Compound  Space group  System  Method  Remark  Result
thermal ALD of TiSi2 on Si/Ti-terminated C54-TiSi2(131) (axes a < b < c) from TiCpCl3, then Si2Cl6, then H2  -  doses: 10 Pa for 2 s then 100 Pa for 10 s then 100 Pa for 10 s, with 5 s purges  a mean-field microkinetic model on rev-vdW-DF2 (worse than guessing on published processes)  this model missed its lab check; the model has no sink for the precursor's carbon, so any that stays limits growth; no growth of TiSi2; that may be false, as this functional puts deposition too far uphill  net Si growth per cycle at 100 °C 0.00 atoms/nm²; net Ti growth per cycle at 100 °C 0.00 atoms/nm²
unmodified cobalt (0001)  -  ordered monolayer of the carboxylic acid C8H8O2 (R-COOH → RCOO* + ½ H2, R = benzyl), packing density 3.81 molecules/nm², 2 per supercell  r²SCAN+rVV10 on rev-vdW-DF2 geometries  not checked against measurements  energy of reaction per attached molecule starting from the unfunctionalised substrate and the gas (negative if downhill) -1.59 eV; Φ_bare 5.12 eV
amorphous 1:3:6 indium-gallium-zinc oxide  -  O atom (bonded to 4 Zn; 2.45 Å from the defect) at interstitial H (charge -1; as a hydroxyl; nearest metals Zn at 2.4 Å, Zn at 2.4 Å, Ga at 2.6 Å, In at 2.7 Å and Ga at 3.0 Å)  r2SCAN meta-GGA  such values missed their lab check; a learned potential made the glass; metals trap two of the electrons, and in HSE06 such forms are almost never as stable as charge +1; includes a lasting rearrangement of the glass; the sign means little, as η is near 1  C_Q (e²qQ/h) of ¹⁷O -3.32 MHz; EFG asymmetry parameter η 0.93
hydroxylated (-111) surface of monoclinic HfO2 with 2.3 terminal OH/nm² and 2.3 bridging OH/nm²  -  band of the antisymmetric Hf-O stretch of O bonded to three Hf and Mo (mixed with the symmetric Mo-F stretch of F bonded to Hf and Mo; the 2nd highest in wavenumber of 3 such; one mode per cell) at the reacting site after the step O-MoF5* + H2O → O-MoF4(OH)* + HF (earlier: MoF6 binds at O-H and loses F as HF), supercell cross-section 1.3 nm²  r²SCAN+rVV10  other bonds also changed, which the equation doesn't show; the product may have lower forms  average interatomic distance in the bonds that stretch 2.267 angstrom; longitudinal Cartesian force constant between the bonded atoms 1.5 eV/Å²; participation of the named motion in the band 41 %
CH3CH2I* → CH2CH2I* + H* on Rh(111) precovered with 5.0 I/nm²  -  cell cross-section 1.01 nm^2  harmonic transition-state theory on r²SCAN+rVV10//rev-vdW-DF2  the same calculation in rev-vdW-DF2 missed its lab check on clean surfaces' barriers; the slab's lower magnetic state isn't used  base-10 logarithm of the forward reaction rate constant in s⁻¹ at 200 °C 1.9; base-10 logarithm of the forward reaction rate constant in s⁻¹ at 300 °C 3.7; base-10 logarithm of the forward reaction rate constant in s⁻¹ at 400 °C 5.0; log10 of the probability of reaction per impinging gas molecule at 300 °C, provided the layer does not block it -7.0
wurtzite AlN  P63mc  B on Al's site next to S on N's site, charge +1, atom: Al with 3 N at 1.85 Å and 1 S at 2.26 Å, 2.3 Å from the defect  r2SCAN meta-GGA  -  ground-state Bader charge of Al 2.38 e; change in Al Bader charge relative to the perfect crystal -0.02 e
aqueous reaction Si(NH2)3-NHSiF3 + HF + H3O⁺ (Si–N cleavage, silicon nitride cluster model)  -  3 additional explicit water molecules, 1 M preassociated etchant, associative pathway  r²SCAN-D4/SMD//B3LYP-D4  this method missed its lab check  Gibbs free energy of the reactant complex relative to the separated reactants at 25 °C -29.2 kJ mol⁻¹; Gibbs energy change from the separated reactants to the first intermediate (adduct) at 25 °C -69.0 kJ mol⁻¹; G_rel of intermediate 2 (adduct, 25 °C, reference: reactants at infinite separation) -107.2 kJ mol⁻¹; ΔG(TS3, Si–O formation) vs. separated reactants at 25 °C -81.0 kJ mol⁻¹; Gibbs free energy of the third intermediate (adduct) relative to the separated reactants at 25 °C -99.4 kJ mol⁻¹; free energy of TS4 (4 hydrogen transfers) relative to the isolated reactants at 25 °C -99.9 kJ mol⁻¹
HfZrO4  Pc  N on O's site next to Sc on Hf's site, polar orthorhombic phase, Hf and Zr in alternate (001) planes, charge +2, on the O site with 2 Hf at 2.04 to 2.13 Å and 1 Zr at 2.17 Å  r2SCAN meta-GGA  -  net Bader charge of one oxygen atom located 3.0 Å from the centre of the defect -1.32 e; avg. Bader charge (3 O sites, 3.2 Å from defect center) -1.33 e; net Bader charge of one zirconium atom located 3.2 Å from the centre of the defect 2.68 e; net Bader charge of one oxygen atom located 3.3 Å from the centre of the defect -1.33 e; net Bader charge of one oxygen atom located 3.4 Å from the centre of the defect -1.34 e; avg. Bader charge (2 O sites, 3.5 Å from defect center) -1.33 e
W growth on W(110) by thermal ALD, half-cycle A: WCl5, half-cycle B: SiH(CH3)3  -  doses: 10 Pa for 2 s then 100 Pa for 10 s, with 5 s purges  a mean-field microkinetic model on optB88-vdW//rev-vdW-DF2 (worse than guessing on published processes)  this model missed its lab check; saturation is unsure, as dense layers rebuild the surface; no growth of W, with solid C favoured; that may be false, as this functional puts deposition too far uphill  net W growth per cycle at 100 °C 0.012 atoms/nm²; net W growth per cycle at 200 °C 0.00 atoms/nm²; net W growth per cycle at 300 °C 0.00 atoms/nm²; net W growth per cycle at 400 °C 0.00 atoms/nm²
β-Si3N4(0001) at surface densities of 6.0 Cl nm⁻² and 6.0 NH nm⁻²  -  etch step (*N)2(*NH)SiCl + HF(g) + HF(g) → (*N)2SiClF + *NH2 + HF(g) (HF breaking the Si-N back bond (to *NH), with a second HF as the proton's relay), supercell cross-section 1.50 nm²  HSE06-D3(BJ)//r²SCAN+rVV10  one edge is a state of the slab's back; the path runs on past a lower adduct  calculated Eg (thin slab with surface states, after the step, any gaseous product desorbed) 4.97 eV; highest occupied energy level of the slab relative to vacuum after the reaction step and removal of any gaseous product -7.20 eV; vacuum-aligned lowest unoccupied level of the product slab, free of gaseous products -2.23 eV
Mo3Si  Pm-3n  N trapped at a vacancy of Si  r²SCAN+rVV10 on rescaled r²SCAN geometries  not checked against measurements  log10 of the vacancy concentration per host atom required to trap 50% of the N at 100 °C -29.9; log10 of the vacancy concentration per host atom required to trap 50% of the N at 400 °C -16.8; log10 of the vacancy concentration per host atom required to trap 50% of the N at 800 °C -10.7
interstitial H in amorphous In-Sn-Zn oxide (In:Sn:Zn = 1:1:1)  -  150-atom sample no. 1  HSE06 (relaxed in HSE06)  a learned potential made the glass; the activation energy is too high, to judge by measurements on In-Ga-Zn oxides  effective long-range hopping barrier with the deepest site as energy zero, charge +1 1.61 eV
amorphous indium-gallium oxide (2:1 In:Ga)  -  In atom (bonded to 6 O at 2.06 to 2.64 Å), quenched structure 7, no defects  HSE06 on r²SCAN geometries  such values missed their lab check, which had only other elements; a learned potential made the glass  ¹¹⁵In NMR quadrupolar coupling parameter C_Q 250 MHz
hydrolytic cleavage of the scandium–oxygen bond of the Sc2O3 model compound ScCl2(H2O)-OSc(OH)2(H2O) by H2O in an aqueous medium  -  hydrolyzed in pure water, 3 more waters included explicitly  ωB97M-V/SMD//B3LYP-D4  this method missed its lab check; the metal has fewer neighbors than in many solids, so may react far more easily than its film; the metal may hold too few waters; ωB97M-V's barriers on metals are below measured ones; forms with a further bridge, which can be much lower, were left out  ΔE‡_elec(gas) contribution to ΔG‡ (25 °C) 95.1 kJ mol⁻¹; continuum solvation component of the Gibbs free energy barrier at 25 °C -41.4 kJ mol⁻¹; contribution of the zero-point energy change to the free energy of activation at 25 °C 1.0 kJ mol⁻¹; thermal enthalpy term in the activation free energy at 25 °C -5.3 kJ mol⁻¹; entropy correction (-TΔS) to the Gibbs activation energy at 25 °C 11.0 kJ mol⁻¹
(111) facet of In2O3 in the bixbyite structure, hydroxylated to 3.4 bridging OH per nm²  -  C atom (in C3H9Si; bonded to 3 H and Si; one of 3 alike) of reacted SiMe3Cl (split into C3H9Si (on O) and Cl (on In)), surface coverage 0.56 nm⁻²  PBEsol ΔSCF on r²SCAN+rVV10 geometries  not checked against measurements; other products may be lower  shift of the carbon 1s binding energy from that of carbon bonded to 3 H and one Si in trimethylsilyl chloride vapour -2.26 eV
gas-phase protolysis SiH(CH3)3 + CH3C(O)OH → Si(CH3)3(OC(CH3)(O)) + H2  -  -  ωB97X-D3(BJ)  -  R_Si–H (reacting bond in reactant 1) 1.49 angstrom; Mayer bond index for the Si-H bond that reacts in the first reactant 0.94; Hirshfeld charge q_Si in reactant 1 0.36 e; separation between the H and O atoms of the second reactant's reacting bond 0.97 angstrom; Mayer bond order in reactant 2 of the H–O bond involved in the reaction 0.95
an O vacancy holding one H in amorphous In-Si oxide (In:Si = 5:1)  -  mean over 4 sites with 2 In + 1 Si around the site  HSE06 hybrid DFT  a learned potential made the glass; not checked against measurements; in r2SCAN it would probably ionise first at some sites  lowest single-hop barrier from metal-bound H to hydroxyl, charge state +1 1.57 eV
Si(110) surface with all other sites capped by H  -  band of the symmetric C-H stretch of CH3 bonded to Si (one mode per cell) at the reacting site after the step SiH3CH3(g) → SiH3* + CH3* (at two bonded surface atoms (bare Si and bare Si)), supercell cross-section 1.3 nm²  GGA-PBEsol  the product may have lower forms  average interatomic distance in the bonds that stretch 1.103 angstrom
added In atom in a-Zn2SiO4  -  q = +1, average of the lowest-energy sites of the cells  r2SCAN meta-GGA  this method missed its lab check; a learned potential made the glass  dNN of In 2.19 angstrom
InGaZnO4 (IGZO)  P2/m  complex formed by tin replacing indium and lithium replacing zinc, cation-ordered structure, In site coordinated by 6 O, average distance 2.19 Å, total magnetic moment 1 μB for q = +1 and 0 μB for q = 0, metastable configuration for q = +1  DD-r²SCAN  the pair isn't bound at some charges  generalised configuration coordinate offset ΔQ between the +1 and 0 charge states 2.97 amu^½ Å; maximum displacement of any atom between the q = +1 and q = 0 geometries 0.17 angstrom
SiI2CH3* dissociation into CH3* and SiI2* on the Si/Ti-terminated Ti5Si3(0001) surface  -  -  optB88-vdW//rev-vdW-DF2  not checked against measurements; the program warned about an electronic state  reaction energy relative to isolated adsorbed species, without coadsorbate interactions -0.56 eV
amorphous indium-gallium oxide (3:1 In:Ga)  -  54 In atoms, quenched structure 8, no defects  HSE06 on r²SCAN geometries  such values missed their lab check, which had only other elements; a learned potential made the glass  site-averaged absolute value of C_Q for ¹¹⁵In (all In sites) 201 MHz; mean abs(C_Q) of ¹¹⁵In (18 sites, In–O CN = 5) 218 MHz; mean abs(C_Q) of ¹¹⁵In (33 sites, In–O CN = 6) 192 MHz
amorphous 2:3:1 indium-gallium-zinc oxide  -  Zn atom (with a share of the trapped electrons; neighbours O at 1.89, 1.95 and 2.11 Å; nearest metal Ga at 2.45 Å; 1.95 Å from the defect) at an O vacancy (charge 0; the missing O was bonded to 1 In, 1 Ga and 2 Zn; nearest metals Ga at 1.3 Å, Zn at 1.8 Å, Zn at 1.9 Å, In at 2.4 Å and In at 3.3 Å)  LAK on r²SCAN geometries  such values missed their lab check; a learned potential made the glass  ⁶⁷Zn quadrupole coupling constant (C_Q) 26.0 MHz; EFG asymmetry parameter η 0.49
amorphous Si46N32C26H28 (SiCN:H, [H] = 21 at.%)  -  reaction Si-H + H2 → Si-H + H2 of one molecule with one Si-H bond, one 1.47 Å bond chosen for a low-energy saddle point, first coordination shell 1 H + 2 N + 1 C around the attacked Si and 1 Si around the leaving H  r²SCAN+rVV10  the glass is a bond-switching model; this glass's gap and easiest reactions may be those of defects; an exchange, so it measures only a rearrangement of the glass  reaction zero-point correction ΔZPE (vs. free gas and empty glass, by-product outgassed) 0.00 eV